Simulation summary

compound & space group & case & method & remark & result \\
\hline
Cd-substituted wurtzite ZnO (25% cation-site substitution) & - & (0001)-oriented film at +2% biaxial strain, single Zn36Cd12O48 special quasirandom structure, lowest unconstrained polarization-switching path found for 48 formula units & r2SCAN meta-GGA & not checked against measurements & polarization switching barrier 46.2 meV per formula unit \\
amorphous Ga-Zn oxide (Ga:Zn = 1:5) & - & Zn atom (neighbours O at 1.88, 1.99 and 2.01 Å; nearest metal Ga at 2.70 Å; 1.94 Å from the defect) at an O vacancy with one H 3.4 Å away (charge 0; as H on metal; the missing O was bonded to 1 Ga and 3 Zn; the metals nearest to the vacant site are Ga at 1.6 Å, Zn at 1.9 Å, Zn at 2.4 Å, Zn at 2.5 Å and Zn at 3.3 Å) & r2SCAN meta-GGA & not checked against measurements; a learned potential made the glass; the structure isn't a minimum in HSE06; the isotropic part lacks core polarization; this form is never the stable one in HSE06 & isotropic ⁶⁷Zn hyperfine coupling constant 130 MHz; ⁶⁷Zn hyperfine tensor eigenvalue closest to zero 118 MHz; ⁶⁷Zn HFC tensor principal value of intermediate magnitude 122 MHz; ⁶⁷Zn hyperfine principal value (largest in magnitude) 150 MHz \\
an O vacancy holding one H in amorphous In-Ga-Sn oxide (In:Ga:Sn = 4:1:1) & - & Fermi level at the conduction band minimum, against ½O2 and ½H2 & DD-PBE0 & a learned potential made the glass; not checked against measurements; some of its traps are shallow in r2SCAN, and may ionise in a larger cell; at some sites another trap is over 1 eV lower & site-to-site standard deviation of the formation energy in charge state -1 0.56 eV \\
otherwise H-terminated Si(110) & - & those unreacted Si-H bonds that were held in place (9 per cell) around the step Si2H6(g) → SiH3* + SiH3* (at two bonded surface atoms (bare Si and bare Ge)), 1.3 nm² per periodic cell & finite-field PBEsol & not checked against measurements; each bond is taken as a local mode & sum of the infrared intensities of their stretching vibrations before the step, for light polarized along the surface normal 65 km/mol \\
ZnS & F-43m, no. 216 & tensile loading in the [111] direction, uniaxial stress state & r2SCAN meta-GGA & - & length of the most stretched Zn–S bond at 0% tensile strain 2.335 Å; length of the most stretched Zn–S bond at 1% tensile strain 2.346 Å; length of the most stretched Zn–S bond at 2.5% tensile strain 2.362 Å; length of the most stretched Zn–S bond at 5% tensile strain 2.394 Å; length of the most stretched Zn–S bond at 7.5% tensile strain 2.435 Å; length of the most stretched Zn–S bond at 10% tensile strain 2.489 Å \\
a free-standing (0001) film of 6 cation layers cut from wurtzite (P63mc) GaN & - & 2×2 cell, with 1 × (Cl⁻ added on the positive face and H⁺ added on the negative face) per 35 Å² cell & PBEsol on r2SCAN+rVV10 geometries & not checked against measurements; unsure, as the film's gap is nearly or fully closed in r2SCAN+rVV10; without spin, though a triplet is lower in r2SCAN+rVV10; includes the effect of the field from its faces' net charge; it may have no barrier to the lower form; only metastable & slab energy in excess of the bulk crystal and free HCl at 0 K, divided by the total area of both surfaces 1.865 J/m^2; energy relative to bulk wurtzite (P63mc) and isolated HCl at 0 K 340.8 meV per cation; HCl adsorption energy per pair of charges placed on the faces, relative to the clean slab (negative if exothermic) -5.348 eV \\
rhombohedral InGaZnO4 (R3m) with P substituting for 11.1% of the In (1.4×10²¹ dopants per cm³) & - & layered Ga/Zn ordering, periodically repeated neutral impurities of C_s symmetry, r2SCAN lattice of the pure host crystal, spin-orbit coupling not included & LAK on r2SCAN geometries & not checked against measurements; another form is close in energy, and other methods may prefer it & doping-induced valence band edge shift (aligned at the host cores) 0.045 eV; fraction of spectral weight preserved at the valence band edge 74 %; P share of the VB edge 0.2 % \\
α-Al2O3 & R-3c & Ga on Al's site next to interstitial Cu, charge 0, spin 1/2, about C3 symmetry, nucleus: O with 4 Al at 1.81 to 1.99 Å, 4.33 Å from the atom with the most spin, mean of 3 alike & PBEsol on HSE06 geometries & this charge is never the stable one & ¹⁷O isotropic hyperfine coupling constant -10.1 MHz; ¹⁷O dipolar hyperfine coupling T (A∥ = a_iso + 2T) -0.79 MHz; net unpaired spin inside the atomic Voronoi polyhedron 0.006 electrons \\
GaSb (110) surface, otherwise clean & - & reaction Al(CH3)2* → AlCH3* + CH3* (decomposition of an adsorbed fragment; the group's CH3 moves to a surface Ga atom that is bonded to its site, and its Al atom bonds to a surface Ga atom that is bonded to its site) at two bonded surface atoms (Ga-CH3 and Sb-Al(CH3)2), in-plane supercell area 1.58 nm² & ωB97M-V//r2SCAN+rVV10 & not checked against measurements; the surface rearranged as it relaxed & energy of the products relative to the reactants 0.61 eV \\
aqueous conversion of [Ru(HO2)3(H2O)3]⁺ (distorted octahedral, singlet, ligand bound by 3 O, protonated at O ×3) to [Ru(HO2)3(H2O)2]⁺ (trigonal bipyramidal, singlet, ligand bound by 3 O, protonated at O ×3) & - & balanced by liquid water; ligand, in any protonation state: peroxide & ωB97M-V/SMD//B3LYP-D4 with no outer waters & not checked against measurements; a structure keeps a stray imaginary mode & standard Gibbs free energy change at 25 °C 0.6 kJ mol⁻¹ \\
bare amorphous InGaZnO4 & - & band of the antisymmetric deformation of CH3 bonded to Ga (mixed with the antisymmetric deformation of CH3 bonded to Al; 2 modes per cell) at the reacting site before the step AlMe2* → AlMe* + Me* (earlier: AlMe3 monomer dissociates at its bond to Me), 1.2 nm² cell & GGA-PBEsol & not checked against measurements; one small patch, and a learned potential made the glass; rough, from few k-points & in-plane infrared intensity I_x + I_y per cell 6.0 km/mol \\
germanium (100) surface in the 2×1 reconstruction with one hydrogen atom bonded to each dimer atom & - & surface Ge atom (bonded to H and 2 Ge, and to N of the adsorbate; level with the adsorbate-free surface's top heavy atom) beside reacted NF3 (split into F2N (on Ge) and F (on Ge)), surface coverage 0.78 nm⁻² & r2SCAN on r2SCAN+rVV10 geometries & other products may be lower & ground-state partial charge on Ge from Bader analysis 0.79 e; atoms-in-molecules (AIM) charge on Ge with the core vacancy present and its charge counted 0.61 e \\
OH-terminated amorphous SiO2 (4.1 OH nm⁻²) & - & band of the bend of OH bonded to Si (the 2nd highest in wavenumber of 3 such; 2 modes per cell) at the reacting site before the step O-H* + O-MoOCl3* → (O)2MoOCl2* + HCl (earlier: MoOCl4 binds at O-H and loses Cl as HCl), 1.5 nm² per periodic cell & r2SCAN+rVV10 & one small patch, and a learned potential made the glass & contribution of the assigned motion to the band 64 % \\
tetragonal (P42/nmc) Hf0.5Zr0.5O2 with Se on 6.25% of the anion sites & - & stress-free, one quasi-random Hf16Zr16O60Se4 cell & r2SCAN meta-GGA & not checked against measurements; the tetragonal cell is distorted, and is tetragonal only on average & ε_∞ (mean) 5.33 \\
HNMe2 adsorbed on bare 4H-SiC(11-20) & - & molecular adsorption, coverage 0.93 nm⁻² & HSE06-D3//r2SCAN+rVV10 & the same calculation in r2SCAN+rVV10 missed its lab check & energy of adsorption, negative when adsorption is favorable -2.45 eV \\
Si0.5Ge0.5(100) 2×1 with a single F bonded to each dimer atom & - & etch step F2(g) → F (on a further Ge) + F (on a further Si), with the surface's Si-Ge and Ge-F parted, and Ge-F formed (the first reaction of F2 near the Si-Si back bond of (*Si)SiF3; once the site has reacted with 2 F2), near the site: one Si atom starts bonded to Si at 2.34, Si at 2.36, Si at 2.38, Ge at 2.40 Å, 1.22 nm² cell & rev-vdW-DF2//r2SCAN+rVV10 & r2SCAN+rVV10 missed its lab check on barriers; another bond may react more easily; one random arrangement of the alloy; the saddle may be that of another motion & E(TS) − E(adsorbed state) 0.06 eV; energy of the TS referenced to the separated reactants -0.08 eV; reverse reaction barrier 5.65 eV; maximum energy climb along the reaction path, from any state to a later one 0.06 eV \\
bare Ti(0001) & - & ordered monolayer of the carboxylic acid C7H6O2 (R-COOH → RCOO* + ½ H2, R = phenyl) & r2SCAN+rVV10 on rev-vdW-DF2 geometries & this kind of calculation missed its lab check; r2SCAN+rVV10's magnetism here may be an artefact; at one density or more, a carboxylate has bent over, and binds through its carbon too; at one density or more, without spin, though the layer may be magnetic & grafting density σ with minimum energy per molecule (σ = 3.37, 3.85 or 4.49) 3.37 molecules/nm² \\
single O vacancy in the near-interface region of an amorphous Al2O3/(-201)-oriented β-Ga2O3 structure & - & 3.3 Å into β-Ga2O3 from interface 1, site bonded to 3 Ga & TASK & one site in one model; the same calculation in HSE06 missed its lab check & (+2/0) charge transition level above the VBM of β-Ga2O3 2.32 eV \\
fluorinated TiO2(anatase)(001), 4.7 nm⁻² terminal F, loaded with 1.6 nm⁻² HF & - & 1.28 nm² slab cell & r2SCAN+rVV10 & a rebuilt layer, which a real surface needn't reach & average Bader charge, before surface modification, on surface O atoms that receive 2 added H -1.08 e; mean Bader charge of surface O bonded to 2 added H, after modification -1.22 e; mean d(O–Ti) of intact back bonds, pre-modification, surface O receiving 2 added H 1.786 Å; mean bond distance from surface O carrying 2 added H to its back-bonded Ti neighbors, intact bonds, after modification 2.117 Å \\
reactant complex of the gas-phase ligand exchange PtH(CH3)2Cp + AlH3 → PtH2(CH3)Cp + AlH2(CH3) & - & singlet spin state & r2SCAN-D4//ωB97X-D3(BJ) & not checked against measurements & enthalpy change from the free reactants at 298 K -58.9 kJ mol⁻¹ \\
O_i near the SiO2/Si-strained Si0.5Ge0.5(001) interface & - & 1.9 Å into the amorphous SiO2 from interface 1, bonded to 2 Si at charge 0, Fermi level at the VBM of Si0.5Ge0.5, against O2 molecules & HISS & one site in one model; not checked against measurements & formation energy, charge state 0 -4.82 eV \\
near-interface O interstitial in the o-Hf0.5Zr0.5O2(100)/a-SiO2 stack & - & depth 1.2 Å in amorphous SiO2 measured from interface 1, bonds to 1 O and 1 Si in the +2 charge state and to 1 Hf and 1 Si in the -2 state & TASK & one site in one model; shallow levels aren't counted; includes a wider rearrangement of the stack; the defect moves or rebonds away from this site; its depth differs with its charge & most stable charge state for E_F at the valence band maximum of orthorhombic Hf0.5Zr0.5O2 1 e; lowest-formation-energy charge state at the CBM of orthorhombic Hf0.5Zr0.5O2 -2 e \\
amorphous GaZnO_x (Ga/Zn = 1/1) & - & Ga atom (bonded to 5 O; 3.37 Å from the defect) at an O vacancy (charge 0; the missing O was bonded to 1 Ga and 3 Zn; nearest metals Zn at 1.6 Å, Ga at 1.6 Å, Zn at 1.8 Å, Ga at 3.0 Å and Zn at 3.0 Å) & r2SCAN meta-GGA & such values missed their lab check; a learned potential made the glass & gallium-71 quadrupolar coupling C_Q 10.9 MHz; electric field gradient asymmetry parameter 0.55 \\
gas-phase abstraction Co(EtCp)2 + H → Co(cyclo[C(CH2CH2)CHCHCHCH])(EtCp) + H2 & - & - & ωB97X-D3(BJ) & - & ΔS_act at 298 K and 1 bar (triplet PES, separated reactants as reference) -89.8 J/(mol K); zero-point vibrational energy (ZPVE) contribution to the enthalpy of activation from the isolated reactants on the triplet surface -7.0 kJ mol⁻¹ \\
NiSi & Pnma & randomly placed Ir atoms on Ni sites, 3.1 per 100 lattice sites, or 6% of the Ni sites & LDA on PBEsol geometries & - & Fermi-level DOS per atom 0.27 states/(eV atom) \\
entrance-channel complex of the gas-phase Mo(CH3O)Cl4 + CH3OH → Mo(CH3O)2Cl3 + HCl protolysis & - & calculated as a doublet & r2SCAN-D4//ωB97X-D3(BJ) & not checked against measurements & enthalpy change from the free reactants at 298 K -79.7 kJ mol⁻¹ \\
zircon (ZrSiO4) & - & Pb_{Si} defect & r2SCAN with HSE06 band edges & a charge may not be stable; such peaks were too low in GaN & emission maximum assuming radiative hole capture by a center of charge -1 2.74 eV \\
amorphous InGaO_x (In/Ga = 3/1) & - & O atom (bonded to 3 In and 1 Ga at 1.87 to 2.17 Å), sample 5, generated by quenching, no defect introduced & r2SCAN with semicore states & such values missed their lab check; a learned potential made the glass & ¹⁷O QCC (C_Q) 1.92 MHz \\
the gas-phase ligand exchange Ru(dmpd)2 + AlCl3 → Ru(dmpd)Cl + Al(dmpd)Cl2 & - & dmpd: 2,4-dimethylpentadienyl & PBE0-D3(BJ)//ωB97X-D3(BJ) & not checked against measurements & singlet TS enthalpy at 298 K with respect to the isolated reactants (step 1 of 2) -29.3 kJ mol⁻¹ \\
N-vacancy defect near the interface between Al2SiO5 and GaN(0001) & - & GaN (000-1) N-face against Al2SiO5, interface 2, 6.2 Å into GaN, site bonded to 4 Ga & r2SCAN meta-GGA & one site in one model; the same calculation in HSE06 missed its lab check & +1/0 trap level above the GaN valence band edge 2.32 eV \\
Y atom dissolved interstitially in amorphous Ni60Nb40 & - & seeded in the largest open-volume sites and relaxed, site-averaged & RPBE on r2SCAN geometries & the same calculation in r2SCAN missed its lab check; a learned potential made the glass; single hops understate the barrier to diffusion & lowest barrier for a single hop 1.76 eV \\
the gas-phase oxidative addition IrH(PF3)3 + SiH2Cl2 → IrH(SiH2Cl)Cl(PF3)3 & - & - & ωB97X-D3(BJ) & the path may end in a higher isomer of the product & interatomic distance of the former Si–Cl bond in the product 4.79 Å; Mayer's bond order for the ruptured silicon-chlorine bond in the reaction product 0.11; length of the new iridium–silicon bond in the reaction product 2.36 Å; Ir-Si Mayer BO (bond formed, product) 0.90; length of the new iridium–chlorine bond in the reaction product 2.43 Å; Ir-Cl Mayer BO (bond formed, product) 0.68 \\